Computed values

Compound; Method; Remark; Result
tetragonal La2O2Te(101)/monoclinic HfSe3(101) interface, coincidence cell 2; r2SCAN+rVV10; -; "work of separation per unit area 0.544 J/m2; minimum interfacial distance 2.89 Å; interface dipole (ID) -2.63 eV"
Pm-3m TmIn3(100) on Fm-3m SrSe(100); r2SCAN+rVV10; this method failed a lab check: work of separation; work of separation per unit area 1.22 J/m2
tetragonal Si3Ge(110) [diamond structure (100)]/cubic Ge(110) interface, coincidence cell 3; r2SCAN+rVV10; -; "work of separation per unit area 1.92 J/m2; minimum interfacial distance 2.34 Å; interface dipole (ID) -0.0734 eV"
Pb(111) coating on W2C(101) (ζ-Fe2N type); r2SCAN+rVV10; -; "interface separation energy 2.07 J/m2; work of adhesion (capped at twice the metal surface energy) 0.931 J/m2; Young–Dupré contact angle 0 degrees; interfacial separation 2.17 Å"
P63/mmc Ti(10-11) on Ibam SiS2(010); r2SCAN+rVV10; this method failed a lab check: work of separation; work of separation per unit area 2.49 J/m2
Co(0001) coating on BaSO4(001) (baryte type); r2SCAN+rVV10; this method failed a lab check: a work of adhesion's change between two substrates; "interface separation energy 0.520 J/m2; work of adhesion (capped at twice the metal surface energy) 0.516 J/m2; Young–Dupré contact angle 143 degrees"
α-Pt2Si(112)/half-Heusler YPtSb(110) interface; r2SCAN+rVV10; this method failed a lab check: work of separation; work of separation per unit area 2.25 J/m2
P42/nmc Zn3P2(001) on I4mm Pb2ZrTiO6(110) [perovskite (100)]; r2SCAN+rVV10; -; "work of separation per unit area 0.719 J/m2; minimum interfacial distance 2.02 Å; interface dipole (ID) 0.0742 eV"
P63/mmc Mo2GaC(0001) on Fm-3m Al(111), fit 4; r2SCAN+rVV10; -; "work of separation per unit area 4.17 J/m2; minimum interfacial distance 2.56 Å; contact potential Vc 0.623 eV"
cubic ZrO2(110)/rhombohedral NaTmS2(10-14) interface; r2SCAN+rVV10; -; "work of separation per unit area 0.895 J/m2; minimum interfacial distance 2.22 Å; interface dipole (ID) -0.860 eV"
pyroxene-type BiGaO3(001)/orthorhombic MgSiN2(010) interface; r2SCAN+rVV10; -; "work of separation per unit area 2.59 J/m2; minimum interfacial distance 1.67 Å; interface dipole (ID) 0.436 eV"
NiAl(110) on HfN(001) (rock salt structure); r2SCAN+rVV10; -; "interface separation energy 2.76 J/m2; work of adhesion (capped at twice the metal surface energy) 2.76 J/m2; Young–Dupré contact angle 67.5 degrees; interfacial separation 2.37 Å"
fcc Ag(111)/monoclinic AlNbO4(110) interface; r2SCAN+rVV10; this method failed a lab check: work of separation; work of separation per unit area 0.735 J/m2
P4/mbm Nb3Si2(110) on P63/mmc Er(0001); r2SCAN+rVV10; -; "work of separation per unit area 4.05 J/m2; minimum interfacial distance 2.86 Å; contact potential Vc 1.25 eV"
I4/mcm Mo5Si3(100) on I4/mmm MoSi2(001); r2SCAN+rVV10; -; "work of separation per unit area 4.17 J/m2; minimum interfacial distance 2.30 Å; contact potential Vc -0.284 eV"
anti-ThCr2Si2-type Gd2BiO2(103)/hexagonal Mg(10-10) interface; r2SCAN+rVV10; -; "work of separation per unit area 1.09 J/m2; minimum interfacial distance 1.97 Å; contact potential Vc 0.290 eV"
cubic KMgF3(110)/rhombohedral Sr2NBr(10-14) interface; r2SCAN+rVV10; -; "work of separation per unit area 0.523 J/m2; minimum interfacial distance 2.45 Å; interface dipole (ID) 0.0467 eV"
rock-salt KF(100)/tetragonal K2HgO2(001) interface; r2SCAN+rVV10; -; "work of separation per unit area 0.636 J/m2; minimum interfacial distance 2.54 Å; interface dipole (ID) 0.986 eV"
orthorhombic TiSi(110)/tetragonal Nb5Ge3(110) interface; r2SCAN+rVV10; -; "work of separation per unit area 4.03 J/m2; minimum interfacial distance 2.50 Å; contact potential Vc 0.202 eV"
rhombohedral Ni3S2(10-11)/orthorhombic NiGe(001) interface, coincidence cell 3; r2SCAN+rVV10; -; "work of separation per unit area 1.57 J/m2; minimum interfacial distance 2.22 Å; contact potential Vc 0.182 eV"
Ag(001) on SnO2(100) (rutile structure); r2SCAN+rVV10; this method failed a lab check: a work of adhesion's change between two substrates; "interface separation energy 0.990 J/m2; work of adhesion (capped at twice the metal surface energy) 0.989 J/m2; Young–Dupré contact angle 104 degrees"
CuZn(110) coating on VN(001) (rock salt type); r2SCAN+rVV10; -; "interface separation energy 1.55 J/m2; work of adhesion (capped at twice the metal surface energy) 1.55 J/m2; Young–Dupré contact angle 92.3 degrees; interfacial separation 2.24 Å"
Ca(111) on TiN(001) (rock salt structure); r2SCAN+rVV10; -; "interface separation energy 1.14 J/m2; work of adhesion (capped at twice the metal surface energy) 1.12 J/m2; Young–Dupré contact angle 0 degrees; interfacial separation 2.46 Å"
tetragonal Ta5Si3(110)/α-AlAsO4(01-12) interface; r2SCAN+rVV10; this method failed a lab check: work of separation; work of separation per unit area 2.98 J/m2
rhombohedral CdCN2(01-12)/ferroelectric orthorhombic ZrO2(110) interface; r2SCAN+rVV10; -; "work of separation per unit area 1.72 J/m2; minimum interfacial distance 2.26 Å; interface dipole (ID) 0.367 eV"
stannite Cu2CdGeTe4(001)/rock-salt NiO(100) interface; r2SCAN+rVV10; -; "work of separation per unit area 0.799 J/m2; minimum interfacial distance 2.03 Å; interface dipole (ID) 0.410 eV"
Fd-3m YRh2(111) on Pm-3m ZrRu(111); r2SCAN+rVV10; -; "work of separation per unit area 3.60 J/m2; minimum interfacial distance 2.56 Å; contact potential Vc -0.445 eV"
tetragonal BiOBr(001)/tetragonal PbClF(001) interface; r2SCAN+rVV10; -; "work of separation per unit area 0.435 J/m2; minimum interfacial distance 3.36 Å; interface dipole (ID) -0.145 eV"
cubic LaMg(100)/tetragonal Sr2TiO4(001) interface; r2SCAN+rVV10; this method failed a lab check: work of separation; work of separation per unit area 1.79 J/m2
Rh(111) coating on CaF2(110) (fluorite type); r2SCAN+rVV10; this method failed a lab check: a work of adhesion's change between two substrates; "interface separation energy 0.620 J/m2; work of adhesion (capped at twice the metal surface energy) 0.619 J/m2; Young–Dupré contact angle 140 degrees"
6H SiC(0001)B/cuprite Cu2O(111) interface; r2SCAN+rVV10; -; "work of separation per unit area 2.55 J/m2; minimum interfacial distance 1.67 Å; interface dipole (ID) -0.0812 eV"
orthorhombic OsP2(010)/cuprite Cu2O(111) interface; r2SCAN+rVV10; -; "work of separation per unit area 2.06 J/m2; minimum interfacial distance 2.23 Å; interface dipole (ID) 0.358 eV"